DFT results

| Compound | Space group | Case | Method | Remark | Result |
|---|---|---|---|---|---|
| amorphous In-Ga-Zn oxide (In:Ga:Zn = 1:1:2) | - | O atom (bonded to 2 In and 2 Zn; 3.39 Å from the defect) at interstitial H (charge +1; as a hydroxyl; nearest metals Zn at 2.5 Å, Zn at 2.6 Å, Zn at 2.6 Å, Zn at 2.9 Å and Zn at 3.0 Å) | LAK on r2SCAN geometries | such values missed their lab check; a learned potential made the glass; includes a lasting rearrangement of the glass | nuclear quadrupole coupling constant C_Q of ¹⁷O -1.53 MHz |
| the intermediate in the aqueous oxidation of the Si-Si bond of Si(AsH2)(SiH3)(OH)-SiH3 (a cluster model of silicon with arsenic) by HO2⁻ | - | 3 further explicit waters, etchant at 1 mol/L, multistep oxidation; at this point: adduct | ωB97M-V/SMD//B3LYP-D4 | - | WBI of the Si–Si bond to the leaving group 0.91; IAO charge on the central Si atom 0.88 e; IAO-derived partial atomic charge on the Si being displaced 0.32 e |
| Be<sub>12</sub>Mo | I4/mmm, #139 | at the r2SCAN equilibrium geometry | PBEsol + Boltzmann transport with a constant mean free path | the same calculation in r2SCAN missed its lab check; the mean Hall coefficient's sign depends on the scattering that is assumed | weak-field ordinary Hall coefficient at 295 K with the magnetic field along the a axis -1.02 ×10⁻¹⁰ m³/C; ordinary weak-field Hall coefficient at 295 K with the field along the c axis (negative for electron-like carriers) 2.22 ×10⁻¹⁰ m³/C; ordinary R<sub>H</sub> at 295 K (low-field limit, directional average, negative if electron-like) 0.063 ×10⁻¹⁰ m³/C |
| clean Cu(111) | - | reaction imidazole → N2C3H3* + H* (by N-H scission), 0.88 nm² periodic slab model | r2SCAN+rVV10 | - | QTAIM charge of the reacting N atom at the transition state -1.15 e; QTAIM charge of the reacting H atom at the transition state 0.08 e |
| a-InGaZnO<sub>4</sub> with interstitial O | - | site with a peroxide local minimum at q = 0, O–cation distances 1.95 Å (Ga) and 2.16 Å (Ga) at one end, 1.99 Å (Zn) and 2.03 Å (Ga) at the other | HSE06 hybrid DFT | a learned potential made the glass; not checked against measurements, and a related check on crystals missed; one site in one model; includes a lasting rearrangement of the glass | transition level ε(2-/0) measured from the VBM 2.12 eV |
| alpha-cristobalite SiO<sub>2</sub> (101) surface carrying 4.9 × 10¹⁴ single silanols/cm² | - | band of the Si-O stretch of O bonded to Hf and Si (mixed with the Hf-O stretch of O bonded to Hf and Si; motion of the slab's own bonds; one mode per cell) at the reacting site before the step O-Hf(C5H5)(NMe2)2* → O-HfH(C5H5)(NMe2)* + MeN=CH2 (earlier: HfCp(NMe2)3 binds at O-H and loses NMe2 as HNMe2), slab model with a cell area of 1.6 nm² | DFT (PBEsol) | not checked against measurements; rough, from few k-points | in-plane IR intensity per cell (x + y) 260 km/mol |
| (22-47)[1-100] symmetric tilt grain boundary of hcp Ru | - | - | r2SCAN meta-GGA | - | d<sub>min</sub>(Ru-Ru) 2.28 Å |
| N<sub>2</sub>H<sub>4</sub>* → 2 NH<sub>2</sub>* on Br-precovered Mo(110) (3.6 Br/nm²) | - | periodic surface cell of 1.12 square nanometres | optB88-vdW//rev-vdW-DF2 | the same calculation in rev-vdW-DF2 missed its lab check on clean surfaces' barriers | forward activation barrier from the adsorbed reactant 0.27 eV; transition-state energy relative to the separately adsorbed products 2.88 eV; ΔΔE_TS (covered − clean, each vs. gas phase) -0.01 eV |
| gaseous Ta(SiCl3)Cl4 | - | - | PBE0-D3(BJ) | - | distance from the central Ta to the ligand Si atom 2.644 Å; shortest Ta-Cl bond in the coordination sphere of the central atom 2.244 Å; largest Ta-Cl separation between central Ta and a ligand Cl 2.286 Å; intrinsic atomic orbital charge on the central Ta 1.13 e; Bader charge of the central Ta atom 2.29 e |
| gas-phase reaction LaCp2Et → LaCp2 + Et | - | - | PBE0-D3(BJ) | - | r(La-C), leaving ligand, reactant geometry 2.484 Å; Σ(Wiberg-Mayer bond orders) to the leaving ligand 0.77; relaxed bond force constant k<sub>relaxed</sub> for the bond that dissociates 119 N/m; Q<sub>Bader</sub>(L), L = leaving ligand, reactant geometry -0.58 e; electronic dissociation energy to unrelaxed fragments 289 kJ mol⁻¹ |
| CsCl-type RuAl(110) / C11b MoSi2(110) junction | - | lower crystal first, 11:8 ratio of surface cells, max. strain 2.1%, 13° between close-packed directions of adjacent crystals | r2SCAN + Landauer transport | this method missed its lab check on sharp joins of pure metals; an idealized interface; sensitive to the cell, as the crystal has few channels; it has moments that may be an artifact | areal resistance 11.0 fΩ m²; mean electron reflection coefficient for incidence from the bottom RuAl layer 95.4 %; mean reflection probability, electrons incident from upper MoSi<sub>2</sub> 42.8 %; Landauer–Büttiker conductance per unit area 0.06264 ×10¹⁵ S/m² |
| Si(111) with a monolayer of H (one on each outermost Si atom) | - | etch step (*Si)Si(OH)3 → *Si(OH) + Si(OH)2(g) (Si(OH)2 leaving), lateral cell size: 1.15 nm² | r2SCAN+rVV10 | the saddle covers only part of the step | difference in outward supercell dipole between the transition state and the starting surface (TS minus surface) 0.15 e Å; Hirshfeld atomic charge q(O) of the reacting atom at the TS -0.19 e |
| amorphous In-Zn oxide (In:Zn = 2:1) | - | O atom (bonded to 1 In and 2 Zn; 3.04 Å from the defect) at interstitial H (charge -1; as H on metal; nearest metals Zn at 1.7 Å, In at 2.0 Å, Zn at 2.7 Å, In at 2.8 Å and In at 3.2 Å) | r2SCAN meta-GGA | such values missed their lab check; a learned potential made the glass; usually not the lowest form at this charge | nuclear quadrupole coupling constant C_Q of ¹⁷O -4.81 MHz; quadrupole asymmetry parameter η 0.81 |
| a free-standing (001) film of 6 cation layers cut from tetragonal (P42/nmc) ZrO2 | - | indexed on a 3.6 × 3.6 × 5.2 Å cell, with 2 NH3 taken up on each face per 26 Å² cell | HSE06 on r2SCAN+rVV10 geometries | not checked against measurements; it may have no barrier to the lower form; only metastable | surface energy σ (mean of both faces, relative to the crystal and free NH3 at 0 K) 0.47 J/m²; total energy referenced to the bulk monoclinic (P21/c) crystal and isolated NH<sub>3</sub> molecules at T = 0 K 222.3 meV per cation; integral adsorption energy per NH<sub>3</sub>, starting from the uncovered film (negative for exothermic uptake) -0.646 eV |
| a-Al<sub>2</sub>O<sub>3</sub> with a surface OH coverage of 7.2 per nm² | - | reaction O-H* + PCl3 → O-PCl2* + HCl, 1.11 nm² periodic slab model | rev-vdW-DF2//r2SCAN+rVV10 | not checked against measurements; one patch of a glass that a learned potential made; other bonds change too; the slab has a lower form | reaction energy before product desorption, relative to the separated reactants -1.49 eV; reaction energy from the separated reactants to the separated products -1.03 eV; energy cost of desorbing the volatile by-product 0.45 eV |
| CCO* dissociation to C2* + O* at the (111) surface of iridium | - | - | RPBE//rev-vdW-DF2 | not checked against measurements | reaction energy with each species adsorbed separately 1.83 eV |
| (111) facet of MgO, hydroxylated to 13.1 bridging OH per nm² | - | Al atom (bonded to 2 C and Cl, and to O of the surface) of intact adsorbed AlMe2Cl, areal coverage of 1.09 per square nanometer | HSE06 ΔSCF on r2SCAN+rVV10 geometries | not checked against measurements | ΔE<sub>B</sub>(Al 2p3/2) relative to gaseous Me2AlCl (reference Al bound to 2 C and Cl) -4.03 eV |
| the gas-phase reaction HfCl2(NMe2)2 → HfCl2(NMe2) + NMe2 | - | - | ωB97M-V//PBE0-D3(BJ) | not checked against measurements | ΔH<sub>diss</sub>(298 K) of the bond 396.1 kJ mol⁻¹; Gibbs free energy change of the reaction at 298 K and 1 bar 342 kJ mol⁻¹; Gibbs free energy change of the reaction at 500 K and 1 bar 304 kJ mol⁻¹; Gibbs free energy change of the reaction at 700 K and 1 bar 267 kJ mol⁻¹ |
| gaseous POI⁺ | - | doublet, cation of: iodooxophosphorus | ωB97X-D3(BJ) | - | zero-point energy 0.113 eV |
| reaction Rh(C2H4)2(acac)(g) + 19/2 O3(g) → Rh(s) + 2 C2H4(g) + 3 CO2(g) + 2 CO(g) + 19/2 O2(g) + 7/2 H2O(g) | - | acac: acetylacetonate | optB88-vdW//rev-vdW-DF2 | this method missed its lab check, putting depositions too far uphill | reaction energy (electronic) -29.94 eV; Gibbs reaction energy at 200 °C, all gases at 1 bar each -36.83 eV; Gibbs reaction energy at 300 °C, all gases at 1 bar each -38.24 eV; Gibbs reaction energy at 400 °C, all gases at 1 bar each -39.62 eV |
| clean NiSi(010) surface (indexed in Pnma with b as the shortest axis) | - | Si atom (bonded to 3 Cl and Si; one of 2 alike) of intact adsorbed Si2Cl6, areal coverage of 0.89 per square nanometer | r2SCAN ΔSCF on r2SCAN+rVV10 geometries | not checked against measurements; the thin slab distorts; the surface is metastable, as it has a lower form; at best metastable, as a reacted form is lower | Si 2p3/2 binding energy shift with respect to Si bound to 3 Cl and another Si in gaseous Si<sub>2</sub>Cl<sub>6</sub> (adsorbate-free surface's work function added) -1.33 eV; silicon 2p3/2 binding energy shift excluding final-state relaxation (measured from Si with 3 Cl and one Si as bonded neighbours in Si<sub>2</sub>Cl<sub>6</sub> vapour, aligned to the vacuum level by adding the adsorbate-free work function) 0.66 eV; core-hole relaxation part of the work-function-corrected ΔE<sub>B</sub>(Si 2p3/2) w.r.t. Si attached to 3 Cl and Si in gas-phase Si<sub>2</sub>Cl<sub>6</sub> (adsorbate-free surface's φ added) -1.99 eV |
| zinc-blende indium(III) phosphide | - | V<sub>P</sub>–V<sub>In</sub> complex, charge 0, atom: P with 4 In at 2.52 to 2.61 Å, 4.2 Å from the defect | HSE06 ΔSCF on r2SCAN geometries | such values missed their lab check, which had only other elements; one k-point can split like atoms by about 0.3 eV | E<sub>B</sub>(P 2p) − E<sub>B</sub>(P 2p, perfect crystal) 0.34 eV |
| Ge-doped polar orthorhombic ZrO<sub>2</sub> (Pca2₁) with Ge on 6.25% of cation sites | - | (111) film, +1% biaxial strain, Zr<sub>30</sub>Ge<sub>2</sub>O<sub>64</sub> SQS cell, homogeneous polarization switching via Pbcm with O crossing the cation planes | DFT (PBEsol) | not checked against measurements | activation barrier for ferroelectric switching 164.5 meV per formula unit; end-point energy difference of the switching path (final minus initial) at fixed dopant arrangement 5.5 meV per formula unit; ½ΔP on switching, c-axis component 77.8 μC cm⁻² |
| the gas-phase dissociative electron attachment e⁻ + IrCl(OH) → IrCl⁻ + OH | - | - | PBE0-D3(BJ)//ωB97X-D3(BJ) | not checked against measurements; a ground state's spin is unsure | thermochemical onset at 0 K 1.96 eV |
| polar orthorhombic (Pca21) Hf0.75Zr0.25O2 with La on 12.5% of the cation sites and compensating vacancies on 3.12% of the O sites | - | stress-free, one quasi-random Hf21Zr7La4O62 cell, single domain, axis 1 the long one and 3 along the polarization as counted from fluorite | DFT-LDA | not checked against measurements | stiffness matrix element C11 338 GPa; stiffness matrix element C22 359 GPa; stiffness matrix element C33 378 GPa; stiffness matrix element C23 139 GPa; stiffness matrix element C13 134 GPa; stiffness matrix element C12 140 GPa |
| a-HfO<sub>2</sub>/a-InGa<sub>3</sub>Zn<sub>2</sub>O<sub>8</sub> interface with a nearby oxygen vacancy | - | 2.0 Å into the amorphous HfO2 from interface 2, total charge +1, reaction: H in the O vacancy → the vacancy + H on a nearby anion | r2SCAN + harmonic transition-state theory | one path at one site in one model; may include a change elsewhere in the stack; only H's modes are counted; no tunnelling; not checked against measurements | hydrogen-to-deuterium isotope effect on the forward reaction rate at 125 °C 1.9; hydrogen-to-deuterium isotope effect on the forward reaction rate at 400 °C 1.6 |
| LaLiGe<sub>2</sub> | Pnma, #62 | r²SCAN geometry, b < a < c setting | HSE06 hybrid DFT | - | average Fermi velocity 4.59 ×10⁵ m/s |
| gas-phase reaction MoCp(allyl)(CO)2 + H2 → MoCpH(CO)2 + propene | - | - | ωB97M(2)//PBE0-D3(BJ) | not checked against measurements; oxidative addition wasn't searched | enthalpy of activation at 298 K (one step, relative to separated reactants) 222.9 kJ mol⁻¹ |
| ionizing electron–Al(SiH<sub>3</sub>)Cl collision producing AlCl + SiH<sub>3</sub>⁺ + 2e in the gas phase | - | - | PBE0-D3(BJ)//ωB97X-D3(BJ) | not checked against measurements | thermochemical onset at 0 K 9.39 eV |
| Os<sub>4</sub>BaSb<sub>12</sub> skutterudite | - | at the r2SCAN equilibrium geometry | LAK + Boltzmann transport with a constant mean free path | the same calculation in r2SCAN missed its lab check | ordinary R<sub>H</sub> (295 K, B → 0) 5.72 ×10⁻¹⁰ m³/C |
| wurtzite gallium(III) nitride | P6<sub>3</sub>mc, #186 | Mo<sub>i</sub> defect, total magnetic moment 3 μB for q = +3 and 2 μB for q = +2 | HISS | such values missed their lab check | 0 K emission peak width (FWHM) for capture of a CBM electron by the +3 charge state 0.41 eV; emission bandwidth at 0 K for hole capture by a center of charge +2 0.42 eV |
| gas-phase ion-pair dissociation e⁻ + GeCl(NH<sub>2</sub>)<sub>2</sub> → Ge(NH<sub>2</sub>)<sub>2</sub>⁺ + Cl⁻ + e⁻ | - | - | B2GP-PLYP-D3(BJ)//ωB97X-D3(BJ) | not checked against measurements | thermochemical onset at 0 K 7.13 eV |